Computed values

La5 Ni2 Sb1 (I4/mcm, No. 140) / r²SCAN / mean Bader basin volume (La): 26.9 Å³ / mean Bader basin volume (Ni): 25.6 Å³ / mean Bader basin volume (Sb): 41.0 Å³
Ba6As2N (P21/c) / r2SCAN+rVV10 / mean Bader basin volume (Ba): 36.2 Å³ / mean Bader basin volume (As): 45.5 Å³ / mean Bader basin volume (N): 19.5 Å³
Ba2 Ga1 Ge1 (Amm2, No. 38) / r²SCAN / mean Bader basin volume (Ba): 32.5 Å³ / mean Bader basin volume (Ga): 34.1 Å³ / mean Bader basin volume (Ge): 38.0 Å³
Sn7 Zr10 (P-31m, No. 162) / r²SCAN / mean Bader basin volume (Zr): 17.7 Å³ / mean Bader basin volume (Sn): 29.9 Å³
CrB-type SrSi (Cmcm) / r²SCAN / mean Bader basin volume (Sr): 21.4 Å³ / mean Bader basin volume (Si): 34.0 Å³
Li5RhO4 (P2/m) / r²SCAN / mean Bader basin volume (Li): 2.8 Å³ / mean Bader basin volume (Rh): 12.4 Å³ / mean Bader basin volume (O): 14.3 Å³
scheelite-type praseodymium arsenate / r²SCAN / mean Bader basin volume (Pr): 16.4 Å³ / mean Bader basin volume (As): 7.0 Å³ / mean Bader basin volume (O): 13.6 Å³
Bi2 O8 Pd3 Rh1 (P-1, No. 2) / r²SCAN / mean Bader basin volume (Bi): 18.0 Å³ / mean Bader basin volume (Pd): 14.3 Å³ / mean Bader basin volume (Rh): 11.3 Å³ / mean Bader basin volume (O): 10.9 Å³